## amorphous In-Ga oxide (In:Ga = 3:1), O atom (neighbours Ga at 1.86 Å (which has 4 O), In at 2.07 Å (5 O), In at 2.08 Å (5 O); 3.33 Å from the defect) at an O vacancy holding one H (charge +1; as H on metal; the missing O was bonded to 3 In and 1 Ga; nearest metals In at 2.1 Å, In at 2.4 Å, In at 2.5 Å, Ga at 3.2 Å and Ga at 3.4 Å)
HSE06 ΔSCF on r²SCAN geometries results
remark: not checked against measurements; a learned potential made the glass; includes a lasting rearrangement of the glass; without the cell's charged background, about 0.2 eV higher per unit of positive charge
ΔE$_{B}$(O 1s) with respect to the pristine-film O average: 0.35 eV

## amorphous InGaZnO$_{4}$ with a low mass density of 4.75 g cm⁻³, O atom (neighbours Zn at 1.87 Å (which has 4 O), In at 2.03 Å (4 O), In at 2.05 Å (5 O); 2.51 Å from the defect) at an O vacancy holding one H (charge +1; as H on metal; the missing O was bonded to 3 In; nearest metals In at 2.2 Å, In at 2.2 Å, In at 3.0 Å, Zn at 3.2 Å and In at 3.7 Å)
LAK ΔSCF on r²SCAN geometries results
remark: not checked against measurements; a learned potential made the glass; without the cell's charged background, about 0.2 eV higher per unit of positive charge
ΔE$_{B}$(O 1s) with respect to the pristine-film O average: -0.08 eV

## Al2O3 on Al0.25Ga0.75N(0001), O atom (bonded to 3 Al at 1.78 to 2.00 Å; 6.4 Å from the defect's centre; 5.0 Å into the amorphous Al2O3 from the interface at the Ga face (0001) of Al0.25Ga0.75N) at an O vacancy (charge 0; 3.2 Å into the amorphous Al2O3 from the interface at the N face (000-1) of Al0.25Ga0.75N) in a stack
PBEsol ΔSCF on HSE06 geometries results
remark: atoms' shifts narrowly missed their lab check; one small model of the interface; the glass has partly ordered
O 1s binding energy shift with respect to the same atom without the defect: 0.00 eV
initial-state term of ΔE$_{B}$(O 1s) relative to the same atom in the defect-free model: 0.01 eV
final-state component of the O 1s CLS vs. the same atom in the defect-free cell: -0.01 eV

## amorphous In-Zn-O with In:Zn = 1:3, O atom (neighbours Zn at 1.90 Å (which has 4 O), Zn at 1.95 Å (4 O), Zn at 2.13 Å (4 O), In at 2.15 Å (6 O); 2.44 Å from the defect) at interstitial H (charge -1; as H on metal; nearest metals Zn at 1.7 Å, Zn at 1.7 Å, Zn at 2.6 Å, Zn at 2.6 Å and Zn at 2.7 Å)
HSE06 ΔSCF on r²SCAN geometries results
remark: not checked against measurements; a learned potential made the glass; usually not the lowest form at this charge; without the cell's charged background, about 0.2 eV higher per unit of positive charge
ΔE$_{B}$(O 1s) with respect to the pristine-film O average: -0.47 eV